DFT results

formula, system, method, remark, Fermi-level-independent charge state in the band gap of amorphous InGa₃Zn₂O₈ [e]
Al_Ga near the a-Al₂O₃/a-InGa₃Zn₂O₈ interface, "1.1 Å from interface 1 in a-InGa₃Zn₂O₈, coordinated by 4 O", DFT (r2SCAN), one site in one model; shallow levels aren't counted; includes a wider rearrangement of the stack, 0.00